## orthorhombic MnFe2Ni9 intermetallic (space group Cmmm), -0.8% biaxial strain in the (001) plane
MEAM (force field) results
volume: 11.2 Å³ per atom

## tetragonal chromium manganese gallium nitride (CrMn2GaN) (space group P4/mmm), -3% biaxial strain in the (001) plane
r2SCAN results
net magnetic moment: 0.73 μB per atom

## wurtzite GaSb, started as wurtzite
PBE results
energy relative to the Pm-3m structure: -281.8 meV/atom

## orthorhombic tantalum cobalt silicide (TaCoSi2) (space group Pmmm)
r2SCAN results
formation energy: -0.13 eV per atom

## cubic NaSbF6 (space group Fm-3m), -0.8% uniaxial strain along [110]
PET-OMAD-S+D3(BJ) (machine-learned potential) results
energy relative to the unstrained cell: 0.054 meV/atom
uniaxial stress, positive in tension: -0.115 GPa

## orthorhombic AlB2P3 (space group Cmcm), at 2 GPa
rev-vdW-DF2 results
volume: 16.3 Å³ per atom

## wurtzite InN, -0.75% biaxial strain in the (0001) plane
PBEsol results
lowest optical phonon at the zone centre (negative if imaginary): 82.24 cm⁻¹

## ZrRuSi2 (space group Pmn21)
PET-OMat-S (machine-learned potential) results
volume: 15.3 Å³ per atom